Simulation summary

Q: What does transition-state theory on HSE06-D3(BJ)//r²SCAN+rVV10 give for the reaction O-H* + Ru(C6H6)(chd) → O-Ru(C6H6)(chd·H)* (Ru(C6H6)(chd) = (benzene)(1,3-cyclohexadiene)ruthenium) at a full inhibitor layer of acetic acid (bound by AcOH + OH* → C2H3O2* + H2O; 3.4 per nm²), less one molecule per cell, on amorphous SiO₂ film surface with an areal OH density of 4.1/nm² (1.45 nm² surface unit cell, gas-phase pressure of 10 Pa) (remark: not checked against measurements; a spectator ligand has slipped on or left its metal; an unconfirmed saddle; one patch of a glass that a learned potential made; the product can fall back, so it assumes a further step that takes 1 s; the slab has a lower form; with estimated vibrations)?
A: The log10 of the net rate per site in s⁻¹, ignoring competing reactions (150 °C) is -21.1, the log10 of the net rate per site in s⁻¹, ignoring competing reactions (250 °C) is -20.0 and the log10 of the net rate per site in s⁻¹, ignoring competing reactions (350 °C) is -19.2.

Q: What does transition-state theory on optB88-vdW//r²SCAN+rVV10 give for the reaction O-H* + SiMe(NMe2)3 → O-SiMe(NMe2)2* + HNMe2 (SiMe(NMe2)3 = tris(dimethylamino)(methyl)silane) on amorphous Al2O3 with 7.2 OH per nm² (1.11 nm² cell, gas at 10 Pa) (remark: r2SCAN+rVV10 missed its lab check on sticking probabilities; a higher saddle may lie on the way; one patch of a glass that a learned potential made; the slab has a lower form)?
A: The log10 of the net rate per site in s⁻¹, ignoring competing reactions (150 °C) is -1.4, the log10 of the net rate per site in s⁻¹, ignoring competing reactions (250 °C) is -2.2, the log10 of the net rate per site in s⁻¹, ignoring competing reactions (350 °C) is -2.7 and the log10 of the net rate per site in s⁻¹, ignoring competing reactions (450 °C) is -3.1.

Q: What does transition-state theory on optB88-vdW//r²SCAN+rVV10 give for the reaction 2 SiC4H11O3* → SiC4H10O3* + C4H10 + SiH2O3* at a full inhibitor layer of butyltrihydroxysilane (bound by Si(nBu)(OH)3 → SiC4H11O3* + ½ H2; 5.4 per nm²) on bare W(110) (1.48 nm² cell) (remark: r2SCAN+rVV10 missed its lab check on layers' densities and losses; other bonds change too; the products may lie far above their lowest places)?
A: The log10 of the net rate per site in s⁻¹, ignoring competing reactions (150 °C) is -13.1, the log10 of the net rate per site in s⁻¹, ignoring competing reactions (250 °C) is -8.0, the log10 of the net rate per site in s⁻¹, ignoring competing reactions (350 °C) is -4.4 and the log10 of the net rate per site in s⁻¹, ignoring competing reactions (450 °C) is -1.9.

Q: What does transition-state theory on r²SCAN+rVV10 give for the reaction HfCp(NMe2)3 → Hf(C5H5)(NMe2)2* + NMe2* (HfCp(NMe2)3 = (cyclopentadienyl)tris(dimethylamido)hafnium) at a full inhibitor layer of thiophene (bound by thiophene → C4H4S*; 2.5 per nm²), less one molecule per cell, on bare ruthenium(0001) (1.57 nm² surface unit cell, gas-phase pressure of 10 Pa) (remark: not checked against measurements; no saddle was found; the product can fall back, so it assumes a further step that takes 1 s; the products lie above the transition state; with estimated vibrations)?
A: The log10 of the net rate per site in s⁻¹, ignoring competing reactions (150 °C) is -15.0, the log10 of the net rate per site in s⁻¹, ignoring competing reactions (250 °C) is -16.0 and the log10 of the net rate per site in s⁻¹, ignoring competing reactions (350 °C) is -16.7.

Task: estimate the transition-state theory on rev-vdW-DF2//r²SCAN+rVV10 result for the reaction [O]* + MoCl5 → Cl* + [O]MoCl4 at a full inhibitor layer of CF3COOH (bound by CF3COOH → C2OF3* + O* + ½ H2; 3.9 per nm²) on bare Mo(110) (1.54 nm² cell, gas at 10 Pa) (remark: not checked against measurements; with estimated vibrations).
Answer: log10 of the net rate per site in s⁻¹, ignoring competing reactions (250 °C) -2.7, log10 of the net rate per site in s⁻¹, ignoring competing reactions (400 °C) -2.3 and log10 of the net rate per site in s⁻¹, ignoring competing reactions (550 °C) -2.1

Q: What does transition-state theory on optB88-vdW//r²SCAN+rVV10 give for the reaction Ru(cymene)(chd) → Ru(cymene)* + chd (Ru(cymene)(chd) = (1,3-cyclohexadiene)(p-cymene)ruthenium) on a-Si₃N₄ surface bearing 4.3 NH₂ groups and 4.3 NH groups per nm² (1.16 nm² surface unit cell, gas-phase pressure of 10 Pa) (remark: r2SCAN+rVV10 missed its lab check on sticking probabilities; a lower path may exist; its edge-sharing tetrahedra may be unusually reactive; one patch of a glass that a learned potential made; the slab has a lower form; with estimated vibrations)?
A: The log10 of the net rate per site in s⁻¹, ignoring competing reactions (150 °C) is -24.6, the log10 of the net rate per site in s⁻¹, ignoring competing reactions (250 °C) is -19.9, the log10 of the net rate per site in s⁻¹, ignoring competing reactions (350 °C) is -16.7 and the log10 of the net rate per site in s⁻¹, ignoring competing reactions (450 °C) is -14.4.

Task: estimate the transition-state theory on rev-vdW-DF2//r²SCAN+rVV10 result for the reaction O-H* + Ru(tmm)(CO)3 → O-Ru(CO)3(tmm·H)* (Ru(tmm)(CO)3 = tricarbonyl(trimethylenemethane)ruthenium) at a full inhibitor layer of trimethoxy(propyl)silane (bound by Si(nPr)(OMe)3 + H* → SiC5H13O2* + CH4O; 2.3 per nm²), less one molecule per cell, on hydroxylated monoclinic ZrO2(-111), with 4.5 bridging OH per nm² (1.33 nm² cell, gas at 10 Pa) (remark: not checked against measurements; from a constrained structure, not a true saddle; the product can fall back, so it assumes a further step that takes 1 s; the true top may be higher; with estimated vibrations).
Answer: log10 of the net rate per site in s⁻¹, ignoring competing reactions (150 °C) -12.5, log10 of the net rate per site in s⁻¹, ignoring competing reactions (250 °C) -12.7 and log10 of the net rate per site in s⁻¹, ignoring competing reactions (350 °C) -12.8

Task: estimate the transition-state theory on HSE06-D3(BJ)//r²SCAN+rVV10 result for the reaction O-H* + HfCl4 → O-HfCl3* + HCl at a full inhibitor layer of aniline (bound by aniline + OH* → C6H6N* + H2O; 2.7 per nm²), less one molecule per cell, on amorphous TiO2 with 4.1 OH per nm² (1.46 nm² cell, gas at 10 Pa) (remark: not checked against measurements; one patch of a glass that a learned potential made; with estimated vibrations).
Answer: log10 of the net rate per site in s⁻¹, ignoring competing reactions (150 °C) 0.8, log10 of the net rate per site in s⁻¹, ignoring competing reactions (250 °C) 3.3 and log10 of the net rate per site in s⁻¹, ignoring competing reactions (350 °C) 4.0

Q: What does transition-state theory on rev-vdW-DF2//r²SCAN+rVV10 give for the reaction [C2H5O]* + Hf(OtBu)4 → OtBu* + [C2H5O]Hf(OtBu)3 (Hf(OtBu)4 = tetrakis(tert-butoxo)hafnium) at a full inhibitor layer of ethanol (bound by EtOH + OH* → C2H5O* + H2O; 5.9 per nm²) on amorphous HfO2 with 6.7 OH per nm² (1.19 nm² cell, gas at 10 Pa) (remark: not checked against measurements; crowded by its periodic images; from a constrained structure, not a true saddle; in the adsorbed product the ligand only bridges to the surface; one patch of a glass that a learned potential made; the constraint may raise the top; the separated products may be too high; with estimated vibrations)?
A: The log10 of the net rate per site in s⁻¹, ignoring competing reactions (150 °C) is -34.7, the log10 of the net rate per site in s⁻¹, ignoring competing reactions (250 °C) is -29.6 and the log10 of the net rate per site in s⁻¹, ignoring competing reactions (350 °C) is -26.2.

Q: What does transition-state theory on r²SCAN+rVV10 give for the reaction C6H9* + H2O → hexyne + OH* at a full inhibitor layer of 3-hexyne (bound by hexyne → C6H9* + ½ H2; 2.7 per nm²) on bare copper(111) (1.48 nm² surface unit cell, gas-phase pressure of 10 Pa) (remark: this method missed its lab check on layers' densities and losses; a higher saddle may lie on the way; the loss may only thin the layer)?
A: The log10 of the net rate per site in s⁻¹, ignoring competing reactions (150 °C) is -1.9, the log10 of the net rate per site in s⁻¹, ignoring competing reactions (250 °C) is -1.1, the log10 of the net rate per site in s⁻¹, ignoring competing reactions (350 °C) is -0.8 and the log10 of the net rate per site in s⁻¹, ignoring competing reactions (450 °C) is -0.6.

Q: What does transition-state theory on rev-vdW-DF2//r²SCAN+rVV10 give for the reaction [C4H9S]* + WCl5 → Cl* + [C4H9S]WCl4 at a full inhibitor layer of butanethiol (bound by BuSH → C4H9S* + ½ H2; 5.6 per nm²) on TiN(100) (clean surface) (1.78 nm² surface unit cell, gas-phase pressure of 10 Pa) (remark: not checked against measurements; from a constrained structure, not a true saddle; in the adsorbed product the ligand only bridges to the surface; other bonds change too; the reference layer relaxed to a lower form; the top may be a constrained point on the way into the layer; with estimated vibrations)?
A: The log10 of the net rate per site in s⁻¹, ignoring competing reactions (250 °C) is -25.0, the log10 of the net rate per site in s⁻¹, ignoring competing reactions (400 °C) is -19.6 and the log10 of the net rate per site in s⁻¹, ignoring competing reactions (550 °C) is -16.2.

Q: What does transition-state theory on optB88-vdW//r²SCAN+rVV10 give for the reaction O-H* + HfCp(OMe)3 → O-Hf(C5H5)(OMe)2* + MeOH (HfCp(OMe)3 = (cyclopentadienyl)trimethoxohafnium) on amorphous WO3 with 4.1 OH per nm² (a model of tungsten's native oxide) (1.46 nm² cell, gas at 10 Pa) (remark: r2SCAN+rVV10 missed its lab check on sticking probabilities; a structure isn't fully relaxed; an upper limit; no saddle was found; one patch of a glass that a learned potential made; the adsorbed molecule has a nearly broken bond)?
A: The log10 of the net rate per site in s⁻¹, ignoring competing reactions (150 °C) is 4.1, the log10 of the net rate per site in s⁻¹, ignoring competing reactions (250 °C) is 4.1, the log10 of the net rate per site in s⁻¹, ignoring competing reactions (350 °C) is 4.1 and the log10 of the net rate per site in s⁻¹, ignoring competing reactions (450 °C) is 4.0.